LDA predicts that SrCaNI in R-3m has an elastic constant C33 of 103.6 GPa, an elastic constant C44 of 32.44 GPa, a Poisson's ratio (Hill average) of 0.246, a longitudinal speed of sound in a polycrystal of 4.676 km/s, a transverse speed of sound in a polycrystal of 2.714 km/s and an elastic Debye temperature of 314.3 K.
TASK gives rocksalt quicklime (uniaxially strained by -3% along [110]) a calculated smallest direct gap of 5.539 eV. Experiment gives unstrained CaO (NaCl structure, Fm-3m) a smallest direct gap of 6.88 eV (2 K, at X).
PBEsol gives FePtO₃ in R-3 (remark: not the ground state) a net moment of 0.0 μB/atom.
r2SCAN predicts that ScInN2 in R-3m (at 5 GPa) has a lowest optical phonon at the zone centre (negative if imaginary) of 148.2 cm⁻¹, a mean lattice thermal conductivity at 300 K of 18.29 W/(m K), a lattice thermal conductivity across the c axis at 300 K of 19.05 W/(m K), a lattice thermal conductivity along the c axis at 300 K of 16.76 W/(m K) and a mean lattice thermal conductivity at 300 K with a single isotope of each element of 18.31 W/(m K).
r2SCAN gives MnRhTe in F-43m (remark: without LO-TO splitting) a top optical phonon of 194 cm-1.
rVV10 predicts that ZrReS₄ in Cm has a lowest optical phonon at the zone centre (negative if imaginary) of 117.8 cm⁻¹.
PET-OMAD-S (machine-learned potential) gives Ga4AlAs3N2 in C2 (at 8 GPa) a volume of 16 Å³/atom.
HSE06 gives SiGe₂ in C222₁ a calculated band gap of 1.3 eV.
PBEsol gives Cu₃Y₃SeS₅ in P31m a calculated smallest direct gap of 0.589 eV.
WC predicts that MgZrAuZn in F-43m has a volume of 18 Å³/atom.
r2SCAN gives In₄N₂PSb in P3m1 (-3% biaxial strain in (0001), no Poisson relaxation) a calculated band gap of 0.0 eV.
r2SCAN predicts that CdInGaSiO₆ in R3 has an energy of formation of -2.1 eV/atom.
PBEsol gives wurtz-kesterite copper zinc silicon sulfide (+2.4% biaxial strain in (100), no Poisson relaxation) a lowest optical phonon at the zone centre (negative if imaginary) of 70.23 cm⁻¹, a mean electronic relative permittivity of 7.776 and a long-wavelength refractive index (mean over directions) of 2.788.
r2SCAN predicts that Sr2Zn2Al in Immm has a volume of 26 Å³/atom.
AM05 predicts that Ir4Fe in R-3m has a density of states within about 0.2 eV of the Fermi level of 1.024 states/eV per atom, a spin polarisation near the Fermi level of -7.07 % and a largest spin moment on one atom of 2.522 μB.
AM05 predicts that MnGa in P213 has a density of states within about 0.2 eV of the Fermi level of 0.912 states/eV per atom, a spin polarisation near the Fermi level of -26.07 % and a largest spin moment on one atom of 2.123 μB.